| crystal | space group | system | method | remark | result |
|---|---|---|---|---|---|
| V2GaC | P63/mmc | Cr substituting for V, 1 in 16 | DFT-HSE06 | doubtful: it includes the strain energy of another functional's geometry | substitution energy 2.09 eV |
| In₃MoZr₄ | P4/mmm, tetragonal | - | DFT-r2SCAN | - | density of states within about 0.4 eV of the Fermi level 0.606 states/eV per atom |
| T′-Ni₃La₄O₈ | - | Zn_Ni center (site 1 of 2), substituted fraction x = 1/6 | r2SCAN+rVV10 | - | density of states within about 0.4 eV of the Fermi level 0.099 states/eV per atom; spin polarisation near the Fermi level 30.42 %; net spin moment of the cell 3.975 μB; largest spin moment on one atom 0.884 μB |
| GaCuZnBeSe₄ | I-4, tetragonal | - | DFT-r2SCAN | - | bulk modulus 72 GPa |